Simulation summary

At the r²SCAN on HSE06 geometries level, an aluminum–hydrogen defect pair (Al_Ti–H_i) in rutile titanium dioxide (charge -1, spin 1/2, about C1 symmetry, nucleus: Ti with 6 O at 1.87 to 2.05 Å, 2.89 Å from the atom with the most spin) (remark: hardly checked against measurements for such a metal; the orbital term is left out, and may be large; in a test radical the isotropic part was over 25% off the all-electron value) shows an axial ⁴⁷Ti hyperfine coupling b (A∥ = a + 2b) of -1.35 MHz. According to harmonic transition-state theory on r²SCAN+rVV10//rev-vdW-DF2, the reaction Ir(MeCp)(cod)* → Ir(cyclo[C(CH2)CHCHCHCH])(cod)* + H* on Ir(111) precovered with 5.6 CO per nm² (1.61 nm² cell, cod: 1,5-cyclooctadiene) (remark: the same calculation in rev-vdW-DF2 missed its lab check on clean surfaces' barriers; any barrier to entering the layer is left out; may be too fast, as any rise to the separated fragments isn't counted) has a log10 of the reaction probability per collision from the gas (300 °C, if the layer doesn't block it) of 0.0. According to HSE06 on r²SCAN geometries, a Ga atom (bonded to 5 O; 3.73 Å from the defect) at an O vacancy holding one H (charge -1; as H on metal; the missing O was bonded to 1 In, 1 Ga and 1 Zn; nearest metals Ga at 1.7 Å, In at 2.0 Å, Zn at 2.2 Å, Ga at 3.2 Å and Ga at 3.7 Å) in non-crystalline In–Ga–Zn oxide with [In]:[Ga]:[Zn] = 1:4:1 (remark: such values missed their lab check; a learned potential made the glass; metals trap two of the electrons, and in HSE06 such forms are almost never as stable as charge +1) has a quadrupole coupling C_Q of ⁷¹Ga of 22.3 MHz. At the level of a mean-field microkinetic model on rev-vdW-DF2 (worse than guessing on published processes), thermal ALD of CuAl2 on Al/Cu-terminated θ-CuAl2(101) from Cu(P(CH3)3)Cp, then AlI3, then H2 (doses: 10 Pa for 2 s then 100 Pa for 10 s then 100 Pa for 10 s, with 5 s purges) (remark: this model missed its lab check; the precursor already loosens a ligand as it lands; the model has no sink for the precursor's carbon, so any that stays limits growth; saturation is unsure, as dense layers rebuild the surface; self-limited growth, off the film's composition) shows a net Al growth per cycle (300 °C) of 0.00 atoms/nm², a net Cu growth per cycle (300 °C) of 13 atoms/nm², a net Al growth per cycle (400 °C) of 0.00 atoms/nm² and a net Cu growth per cycle (400 °C) of 13 atoms/nm². According to HSE06, substitutional sodium on the gallium site in zincblende gallium arsenide (spin-1/2 defect with charge -1 in a roughly C_3v configuration) has a net spin on all the As atoms of 0.88 electrons, a net spin on all the Ga atoms of 0.05 electrons and a net spin on all the Na atoms of 0.07 electrons. At the ωB97X-D3(BJ) (ωB97X-V for some structures) level, the reactant complex of the gas-phase ligand exchange WOF4 + Al(CH3)2Cl → WOClF3 + Al(CH3)2F (singlet) shows an entropy at 298 K and 1 bar relative to the separated reactants of -179.3 J/(mol K). At the PBEsol level, the band of the twist of NH2 bonded to Al and Hf (mixed with the bend of NH bonded to three Al; wag of NH2 bonded to Al and Hf; one mode per cell) at the reacting site after the step N-H* + HfCl4 → N-HfCl3* + HCl on AlN(10-10) with all Al on-top sites singly occupied by NH2 and all N on-top sites by H (0.9 nm² surface cell) (remark: not checked against measurements; the product may have lower forms) shows an infrared intensity (per cell, field normal to the surface) of 50 km/mol. At the rev-vdW-DF2 level, an ordered monolayer of the phosphonic acid C7H9O3P (R-PO(OH)2 → RPO3H* + ½ H2, R = benzyl) on pristine (111) facet of Al (molecular coverage 4.15 nm⁻², 2 per periodic cell) (remark: this kind of calculation missed its lab check) shows a monolayer thickness (from the uncoated surface's top atom to the molecules', not counting H) of 7.9 Å. According to r²SCAN-D4//ωB97X-D3(BJ), the vapor-phase protolysis AlH(CH3)2 + (CH3)3CNH2 -> AlH((CH3)3CNH)(CH3) + CH4 has a reaction enthalpy at 298 K of -102.6 kJ/mol. At the harmonic transition-state theory on r²SCAN+rVV10//rev-vdW-DF2 level, SiH2(CH3)2* → SiH(CH3)2* + H* on Ni(111) (remark: the same calculation in rev-vdW-DF2 missed its lab check on barriers; it probably has a faster way to split; no saddle was found on the path) shows a log10 of the forward rate constant in s⁻¹ (200 °C) of 13.0, a log10 of the forward rate constant in s⁻¹ (300 °C) of 13.1, a log10 of the forward rate constant in s⁻¹ (400 °C) of 13.1, a log10 of the backward rate constant in s⁻¹ (300 °C, per site at unit coverages) of -2.4 and a log10 of the reaction probability per collision from the gas (300 °C) of 0.0. According to r2SCAN, an O atom (bonded to 3 In and 1 Zn; to 2 In and 1 Zn without the defect; 3.00 Å from the defect) at an O vacancy (charge +2; the missing O was bonded to 4 In; nearest metals In at 2.4 Å, In at 2.4 Å, In at 2.5 Å, In at 2.6 Å and Zn at 3.7 Å) in a-In-Zn-O (cation ratio In:Zn = 5:1) (remark: not checked against measurements; a learned potential made the glass; without the cell's charged background, about 0.2 eV higher per unit of positive charge; with the core hole its sign may differ) has an initial-state O 1s binding-energy shift (relative to its element's mean in the defect-free film) of 0.39 eV and an initial-state O 1s binding-energy shift (relative to the same atom without the defect) of 0.42 eV. According to HSE06 ΔSCF on r²SCAN+rVV10 geometries, an F atom (bonded to 2 Ga of the surface) of reacted NF3 (split into N2 (with N from the slab, on Ga) and 3 × F (on Ga)) on clean GaN(10-10) surface (surface coverage 1.01 nm⁻²) (remark: its lab check passed, but had no case like this; other products may be lower) has a core-level F 1s binding energy (from the vacuum level of the adsorbate-free surface, calibrated to one measured line) of 690.40 eV. According to r2SCAN, palladium hopping between interstitial positions in hexagonal tantalum diboride (space group P6/mmm) has a magnetic moment of Pd (in the lowest state) of 0 μB, a relaxation volume (in the lowest state) of 24.8 Å³ and a shortest Pd-B distance (in the lowest state) of 2.00 Å. According to DD-PBE0 on HSE06 geometries, a boron–nitrogen defect pair (B_Si–N_O) in sinoite (disilicon dinitride oxide) (charge -1, spin 1/2, about C1 symmetry, nucleus: N with 1 B at 1.51 Å and 1 Si at 1.69 Å, part of the defect and with the most spin) has an isotropic ¹⁴N hyperfine coupling a of 29.9 MHz, an axial ¹⁴N hyperfine coupling b (A∥ = a + 2b) of 39.2 MHz, a quadrupole coupling eQVzz/h of ¹⁴N of 5.39 MHz and a net spin on the atom (in its Voronoi cell) of 0.848 electrons. According to r2SCAN, a Zn atom (bonded to 4 O; to 5 O without the defect; 2.55 Å from the defect) at an O vacancy holding one H (charge +1; as H on metal; the missing O was bonded to 2 In and 2 Zn; nearest metals Zn at 1.9 Å, In at 2.1 Å, Zn at 2.6 Å, In at 3.0 Å and In at 3.6 Å) in amorphous In-Zn oxide (In:Zn = 1:1) (remark: such values missed their lab check; a learned potential made the glass) has a quadrupole coupling C_Q of ⁶⁷Zn of 20.2 MHz and a field-gradient asymmetry η of 0.64. At the HSE06 level, tetragonal (P42/nmc) Hf0.75Zr0.25O2 with Ca on 6.25% of the cation sites and compensating vacancies on 3.12% of the O sites (stress-free, one quasi-random Hf23Zr7Ca2O62 cell) (remark: not checked against measurements; the tetragonal cell is distorted, and is tetragonal only on average) shows a calculated band gap (counting any defect levels) of 5.8 eV. At the PBEsol on r²SCAN geometries level, one impact of a neutral 50 eV Ar atom on non-crystalline SiO2 with F, in reconstructed form (normal incidence, impact line 0.81 Å from a top F atom and 1.47 Å from a Si atom 1.3 Å below the top, slab at 0 K, at peak force on the projectile) (remark: not checked against measurements; one trajectory, not a mean; a learned potential made the glass) shows a potential energy (relative to the slab at rest and the projectile far away) of 13.34 eV. At the RPBE//r²SCAN+rVV10 level, the removal of one surface atom as Co(g) on initially bare Co(0001), after adsorbing 14.3 H per nm² (0.63 nm² cell) (remark: not checked against measurements; an upper bound) shows a removal energy (at the easiest site found, with any ligands taken from the surface) of 5.55 eV. According to transition-state theory on rev-vdW-DF2//r²SCAN+rVV10, the etch step (*Ge)3GeCl + Cl2(g) → (*Ge)2GeCl2 + *GeCl (Cl2 breaking the Ge-Ge back bond) on hydrogen-terminated germanium (111) with one Ge-H bond per top-layer atom (cell area 1.25 nm²) (remark: r2SCAN+rVV10 missed its lab check on barriers; a lower path may exist) has a log10 of the rate of crossing the barrier in s⁻¹ (from the gas at 1 Torr, per free site, 25 °C) of -3.7, a log10 of the rate of crossing the barrier in s⁻¹ (from the gas at 1 Torr, per free site, 250 °C) of -1.0, a log10 of the rate of crossing the barrier in s⁻¹ (from the gas at 1 Torr, per free site, 600 °C) of 0.6, a log10 of the rate constant of crossing the barrier in s⁻¹ (from the adsorbed state, 25 °C) of 1.9, a log10 of the rate constant of crossing the barrier in s⁻¹ (from the adsorbed state, 250 °C) of 6.4 and a log10 of the rate constant of crossing the barrier in s⁻¹ (from the adsorbed state, 600 °C) of 8.7. According to rev-vdW-DF2, the band of the Si-Cl stretch of Cl bonded to Si (one mode per cell) on Si(111), with one Cl on each top Si atom (1.2 nm² cell) (remark: not checked against measurements) has an infrared intensity (per cell, field normal to the surface) of 70 km/mol. At the LAK on r²SCAN geometries level, an O atom (bonded to 2 Ga and 1 Zn; 3.43 Å from the defect) at an O vacancy holding one H (charge +1; as H on metal; the missing O was bonded to 3 Ga; nearest metals Ga at 1.6 Å, Ga at 1.9 Å, Ga at 2.3 Å, Ga at 3.2 Å and Ga at 3.6 Å) in a-Ga-Zn-O (cation ratio Ga:Zn = 5:1) (remark: such values missed their lab check; a learned potential made the glass; includes a lasting rearrangement of the glass) shows a quadrupole coupling C_Q of ¹⁷O of 4.38 MHz. According to RPBE//rev-vdW-DF2, dmap adsorbed on Al/Ni-terminated NiAl(110) precovered with 6.4 O per nm² (0.94 nm² cell, dmap: 1-dimethylamino-2-propoxide) (remark: the same calculation in rev-vdW-DF2 missed its lab check on clean surfaces; the search may have missed a lower arrangement of the layer) has a formation energy (against CH4(g), H2O(g), NH3(g) and H2(g)) of 5.08 eV and a change in adsorption energy from the clean surface (positive if weaker) of -0.47 eV. According to r²SCAN+rVV10 + harmonic transition-state theory on rescaled r²SCAN geometries and vibrations, boron hopping between interstitial positions in cubic cobalt disilicide (space group Fm-3m) (resting state: B_Co + kicked-out Co) (remark: not checked against measurements; the lowest interstitial has a host atom off its site, which may take a high barrier to reach; in the undisturbed crystal it would dissolve less, bind to vacancies much more strongly and perhaps move faster; reaching this path from the most stable site may cost more) has a log10 of the diffusivity in m²/s (100 °C) of -41.1, a log10 of the diffusivity in m²/s (400 °C) of -25.6, a log10 of the diffusivity in m²/s (800 °C) of -18.4, an activation energy of diffusion (Arrhenius slope at 400 °C) of 2.57 eV and a log10 of the diffusion prefactor D0 in m²/s (400 °C) of -6.3. According to r2SCAN, a Ga atom (neighbours O at 1.78, 1.84, 1.88 and 1.95 Å; nearest metal Ga at 2.76 Å; 2.45 Å from the defect) at an O vacancy (charge +2; the missing O was bonded to 1 In and 2 Ga; nearest metals Ga at 2.1 Å, Ga at 2.4 Å, In at 2.5 Å, Ga at 3.6 Å and Ga at 3.6 Å) in a-In-Ga-O (cation ratio In:Ga = 1:5) (remark: not checked against measurements; a learned potential made the glass; includes a lasting rearrangement of the glass; without the cell's charged background, about 0.2 eV higher per unit of positive charge; with the core hole its sign may differ) has an initial-state Ga 1s binding-energy shift (relative to its element's mean in the defect-free film) of 0.60 eV and an initial-state Ga 1s binding-energy shift (relative to the same atom without the defect) of 0.94 eV. At the r²SCAN+rVV10 level, a free-standing (100) film of 6 cation layers cut from non-polar orthorhombic (Pbcn) HfO2 (indexed on a 4.9 × 5.7 × 5.2 Å cell, at -3% biaxial strain, bare) (remark: not checked against measurements; it may have no barrier to the lower form; only metastable) shows a mean bond length in cation layer 1 (counted from the face with the higher vacuum level) of 2.052 Å, a mean bond length in cation layer 2 (counted from the face with the higher vacuum level) of 2.124 Å, a mean bond length in cation layer 3 (counted from the face with the higher vacuum level) of 2.084 Å, a mean bond length in cation layer 4 (counted from the face with the higher vacuum level) of 2.085 Å, a mean bond length in cation layer 5 (counted from the face with the higher vacuum level) of 2.137 Å and a mean bond length in cation layer 6 (counted from the face with the higher vacuum level) of 2.066 Å. According to r²SCAN ΔSCF on r²SCAN+rVV10 geometries, an F atom (bonded to C, and to Zr of the surface; F-C 1.49 Å, F-surface Zr 2.51 Å) of intact adsorbed hexafluorobutadiene on bare, unpassivated (-111) surface of the monoclinic polymorph of ZrO2 (surface coverage 0.75 nm⁻²) (remark: not checked against measurements; at best metastable, as a reacted form is lower) has a core-level F 1s binding-energy shift (relative to F bonded to C in gaseous C4F6, 1.35 Å from its heavy neighbour) of -3.06 eV, an initial-state part of the F 1s shift (relative to F bonded to C in gaseous C4F6, 1.35 Å from its heavy neighbour) of -0.92 eV and a final-state (screening) part of the F 1s shift (relative to F bonded to C in gaseous C4F6, 1.35 Å from its heavy neighbour) of -2.14 eV. At the transition-state theory on rev-vdW-DF2 on r²SCAN+rVV10 geometries level, one Ne atom in Y2Si2O7 in non-crystalline form (remark: not checked against measurements; a learned potential made the glass; uncertain by an order of magnitude or more; a real film may be far more permeable) shows a log10 of the permeability in mol/(m s Pa) (dilute gas, 25 °C, median over 5 cells) of -50.2, a log10 of the permeability in mol/(m s Pa) (dilute gas, 200 °C, median over 5 cells) of -36.7, a log10 of the permeability in mol/(m s Pa) (dilute gas, 400 °C, median over 5 cells) of -29.9 and a log10 of the permeability in mol/(m s Pa) (dilute gas, 900 °C, median over 5 cells) of -23.0. At the PBEsol level, randomly placed Cu atoms on Ni sites in NiSi (space group Pnma) (12.0 per 100 lattice sites, or 24% of the Ni sites) (remark: a cell changed shape, which a film might not allow) shows a density of 6.03 g/cm³ and a volume change from the perfect crystal with as many sites (uncertain by 0.5 points or more) of 2.3 %. According to r2SCAN, a phosphorus–sulfur defect pair (P_Si–S_C) in 4H-silicon carbide (4H phase, q = +1, Si and C lattice sites with 4 Si–C distances of 1.88–1.89 Å and 4 C–Si distances of 1.88–1.90 Å, respectively) has a Bader charge of C (mean over 3 atoms 2.1 Å from the defect's centre) of -2.49 e, a Bader charge of Si (mean over 3 atoms 2.9 Å from the defect's centre) of 2.73 e, a Bader charge of C (mean over 4 atoms 3.4 Å from the defect's centre) of -2.73 e, a Bader charge of Si (mean over 3 atoms 3.5 Å from the defect's centre) of 2.73 e and a Bader charge of C (mean over 3 atoms 4.1 Å from the defect's centre) of -2.74 e. At the r²SCAN on r²SCAN+rVV10 geometries level, an unsupported 6-cation-layer HfO2 (111) slab cleaved from the monoclinic P21/c phase (Y-doped in the first subsurface cation layer, 2 Y on Hf sites and 1 oxygen vacancy per 49 Å², unpassivated) (remark: not checked against measurements) shows a solution energy (taking up bixbyite Y2O3 and giving off monoclinic HfO2) of 0.161 eV per Y and a change on doping in the vacuum-level step (face near the dopants minus far face) of -0.83 eV. According to r2SCAN, an O atom (bonded to 3 In; 3.54 Å from the defect) at an O vacancy holding one H (charge +1; as H on metal; the missing O was bonded to 3 In and 1 Ga; nearest metals In at 2.1 Å, Ga at 2.2 Å, In at 2.2 Å, In at 2.5 Å and In at 3.4 Å) in a-In-Ga-O (cation ratio In:Ga = 3:1) (remark: not checked against measurements; a learned potential made the glass; without the cell's charged background, about 0.2 eV higher per unit of positive charge; with the core hole its sign may differ) has an initial-state O 1s binding-energy shift (relative to its element's mean in the defect-free film) of -0.55 eV and an initial-state O 1s binding-energy shift (relative to the same atom without the defect) of 0.08 eV. According to HSE06 on r²SCAN geometries, an O atom (bonded to 3 In and 1 Ga; 2.65 Å from the defect) at interstitial H (charge +1; as a hydroxyl; nearest metals Ga at 2.4 Å, In at 2.5 Å, In at 2.8 Å, In at 2.9 Å and In at 3.0 Å) in non-crystalline In–Ga–Zn oxide with [In]:[Ga]:[Zn] = 3:2:1 (remark: such values missed their lab check; a learned potential made the glass) has a quadrupole coupling C_Q of ¹⁷O of -2.91 MHz.